[HSE06 + transition-state theory with a kT/h prefactor] a Ge dangling bond (backed by two Si and one Ge) near the interface of SiO2 on relaxed Si0.5Ge0.5(001), 0.5 Å into the Si0.5Ge0.5 from interface 2, total charge 0, reaction: Ge-H + NH3 → Ge-NH2 + H2 (remark: one path at one site in one model; the bonds that change differ from those named; an end point may not be fully relaxed; not checked against measurements): log₁₀ of the forward reaction rate (s⁻¹) including zero-point energy at 125 °C = -4.5, log₁₀ of the forward reaction rate (s⁻¹) including zero-point energy at 400 °C = 2.8, log10 of the ZPE-corrected reverse rate constant in s⁻¹ at 125 °C = 10.3, log10 of the ZPE-corrected reverse rate constant in s⁻¹ at 400 °C = 11.6